Calculated properties

Task: estimate the scalar-relativistic r²SCAN result for the isolated neutral Si–Si diatomic system (most stable electronic state found, E = 0 for the dissociated atoms) (remark: not checked against measurements).
Answer: interaction energy (0.9 Å apart) 75.81 eV, interaction energy (1 Å apart) 51.08 eV, interaction energy (1.1 Å apart) 34.69 eV, interaction energy (1.2 Å apart) 23.18 eV, interaction energy (1.3 Å apart) 14.84 eV and interaction energy (1.4 Å apart) 8.808 eV

Task: estimate the scalar-relativistic ωB97M-V result for an isolated pair of neutral He and Pd atoms (lowest electronic state found, relative to the separate atoms) (remark: not checked against measurements).
Answer: interaction energy (0.07 Å apart) 10770.0 eV, interaction energy (0.1 Å apart) 6256.6 eV, interaction energy (0.125 Å apart) 4314.7 eV, interaction energy (0.15 Å apart) 3126.5 eV, interaction energy (0.2 Å apart) 1837.5 eV and interaction energy (0.25 Å apart) 1193.9 eV

Task: estimate the scalar-relativistic PBE0 result for the isolated neutral Mg–Cr diatomic system (most stable electronic state found, E = 0 for the dissociated atoms) (remark: not checked against measurements).
Answer: interaction energy (0.15 Å apart) 9994.2 eV, interaction energy (0.2 Å apart) 5699.7 eV, interaction energy (0.25 Å apart) 3588.0 eV, interaction energy (0.3 Å apart) 2442.1 eV, interaction energy (0.35 Å apart) 1684.2 eV and interaction energy (0.4 Å apart) 1167.5 eV

Q: What does scalar-relativistic LDA give for an isolated pair of neutral Hf atoms (lowest electronic state found, relative to the separate atoms) (remark: not checked against measurements; lacks spin-orbit coupling, which matters here)?
A: The interaction energy (1.1 Å apart) is 150.9 eV, the interaction energy (1.2 Å apart) is 92.25 eV, the interaction energy (1.3 Å apart) is 56.80 eV, the interaction energy (1.4 Å apart) is 34.02 eV, the interaction energy (1.5 Å apart) is 19.53 eV and the interaction energy (1.6 Å apart) is 10.46 eV.

Q: What does scalar-relativistic MP2 give for the isolated neutral Al–Sr diatomic system (most stable electronic state found, E = 0 for the dissociated atoms) (remark: not checked against measurements)?
A: The interaction energy (0.6 Å apart) is 582.9 eV, the interaction energy (0.7 Å apart) is 349.8 eV, the interaction energy (0.8 Å apart) is 226.4 eV, the interaction energy (0.9 Å apart) is 155.0 eV, the interaction energy (1 Å apart) is 109.0 eV and the interaction energy (1.1 Å apart) is 76.60 eV.

Task: estimate the scalar-relativistic ωB97M-V result for the isolated neutral Na–Cs diatomic system (most stable electronic state found, E = 0 for the dissociated atoms) (remark: not checked against measurements).
Answer: interaction energy (3.25 Å apart) -0.541 eV

Task: estimate the scalar-relativistic r²SCAN result for an isolated pair of neutral Cs and Ta atoms (lowest electronic state found, relative to the separate atoms) (remark: not checked against measurements; lacks spin-orbit coupling, which matters here).
Answer: interaction energy (1.2 Å apart) 138.5 eV, interaction energy (1.3 Å apart) 94.16 eV, interaction energy (1.4 Å apart) 63.88 eV, interaction energy (1.5 Å apart) 43.00 eV, interaction energy (1.6 Å apart) 28.95 eV and interaction energy (1.8 Å apart) 12.89 eV

Q: What does scalar-relativistic PBE0 give for the isolated neutral Be–Sr diatomic system (most stable electronic state found, E = 0 for the dissociated atoms) (remark: not checked against measurements)?
A: The interaction energy (0.8 Å apart) is 94.94 eV, the interaction energy (0.9 Å apart) is 63.56 eV, the interaction energy (1 Å apart) is 42.67 eV, the interaction energy (1.1 Å apart) is 28.87 eV, the interaction energy (1.2 Å apart) is 19.86 eV and the interaction energy (1.3 Å apart) is 14.04 eV.